DFT results

Task: estimate the PBE result for Cu incorporated on the Si sublattice (Cu_Si) in AlNaSi in Cmme, #67 (under -1% of biaxial strain in the (110) plane, 1 in 8).
Answer: lattice constant a 5.787 Å, cell parameter along the b axis 5.882 Å, unit-cell edge length c 7.275 Å, average distance from the impurity site to the 4 nearest atoms 2.470 Å and volumetric strain based on volume per atom -0.238 %